Computed values

| compound | space group | system | functional | remark | net magnetization [Bohr magnetons per atom] |
|---|---|---|---|---|---|
| Mg2Cr2O7 | C2/m | spins parallel | r2SCAN meta-GGA | doubtful: the cell isn't fully relaxed | 0.18 |
| copper(I) hexafluoroantimonate | P3m1 | - | DFT (PBEsol) | - | 0.08 |
| L10 MnGa | - | - | DFT-LDA | not the ground state | 0.00 |
| BaEuAg2Cu2Ge4 | C222 | +2% uniaxial strain along [001], other dimensions held | HISS | - | 0.70 |